DFT results

[HSE06] FeRh2S4 in #227, (100)-oriented surface, terminated by Fe over 2 S, from the bulk band edges: ionization potential = 6.38 eV
[HSE06] Gd2Zn(SO4)2(TeO3)2 in P-1, (001) surface, ending in half a plane of Zn over O, from the bulk band edges: ionization potential = 7.46 eV
[HSE06] Ba4Ru3O10 in #64, (001)-oriented surface, terminated by a half layer of O over RuO2, from the bulk band edges: ionization potential = 5.19 eV
[r²SCAN] barium magnesium fluoride in #36, (110)-oriented surface, terminated by F over Ba, from the bulk band edges: ionization potential = 7.47 eV
[r2SCAN+rVV10] ordered BaTe0.5Se2.5 in #8, (110)-oriented surface, terminated by Se over BaSe2, from the bulk band edges: ionization potential = 4.90 eV
[r2SCAN+rVV10] iridium pentafluoride in #15, (100)-oriented surface, terminated by F over F and IrF, from the bulk band edges: ionization potential = 8.67 eV
[HSE06] YWO4 in Cmmm, (010) surface, ending in O over YWO2, from the bulk band edges: ionization potential = 5.89 eV
[r²SCAN] K2Sn2O3 in #199, (110)-oriented surface, terminated by a half layer of K2Sn2 over O, from the bulk band edges: ionization potential = 1.97 eV
[r²SCAN] petedunnite (CaZnSi2O6), (11-1)-oriented surface, terminated by Si over 2 O, from the bulk band edges: ionization potential = 7.01 eV
[HSE06] Eu2GeB2O8 in #60, (001)-oriented surface, terminated by B over a half layer of Ge, 2 O and O, from the bulk band edges: ionization potential = 8.92 eV
[r²SCAN] filled skutterudite CeRu4P12, (100)-oriented surface, terminated by CeP4 over 4 P, from the bulk band edges: ionization potential = 4.77 eV
[r²SCAN] strontium germanate in #2, (011)-oriented surface, terminated by Sr (out of SrO2) over O, 2 O (out of GeO3), O, SrGe, GeO (out of GeO3), O, Sr, 2 O (out of SrO2) and Ge2O2, from the bulk band edges: ionization potential = 5.35 eV
[HSE06] AgMg2AlTe4 in #121, (110)-oriented surface, terminated by Te over 2 Mg, from the bulk band edges: ionization potential = 6.05 eV
[r²SCAN] BiF3 in Pnma, (001) surface, ending in 2 F over F, from the bulk band edges: ionization potential = 7.59 eV
[HSE06] SmH3 in P-3c1, (10-11) surface, ending in 2 H over H and Sm, from the bulk band edges (remark: 4f levels left out): ionization potential = 4.32 eV
[r²SCAN] YBiO3 in #62, (001)-oriented surface, terminated by 2 O over O, from the bulk band edges: ionization potential = 4.88 eV
[r²SCAN] infinite-layer CaCuO2, (100)-oriented surface, terminated by CaO over CuO, from the bulk band edges: ionization potential = 3.35 eV
[r²SCAN] silicon dioxide in #9, (110)-oriented surface, terminated by O over Si, from the bulk band edges: ionization potential = 8.60 eV [observed: SiO2 (amorphous): ionisation energy 9.4 eV]
[r²SCAN] Bi2OS2 in #36, (150)-oriented surface, terminated by a half layer of O2S2 over Bi, from the bulk band edges: ionization potential = 5.29 eV
[r2SCAN+U] bonaccordite (Ni2FeO2(BO3)), (111)-oriented surface, terminated by FeO (out of FeO2B) over O, OB (out of FeO2B) and Ni2O4, from the bulk band edges: ionization potential = 5.66 eV
[r2SCAN+rVV10] patrónite (vanadium tetrasulfide), (010)-oriented surface, terminated by S over 2 S, from the bulk band edges: ionization potential = 5.05 eV
[HSE06] palladium metaarsenate in #162, (10-10)-oriented surface, terminated by 2 O over As, from the bulk band edges: ionization potential = 10.52 eV
[r²SCAN] BeCdSi2As4 in I-4, (101) surface, ending in Cd over As, from the bulk band edges: ionization potential = 4.96 eV
[HSE06] SrMg5P4 in #164, (10-12)-oriented surface, terminated by Mg over Mg and P, from the bulk band edges: ionization potential = 4.00 eV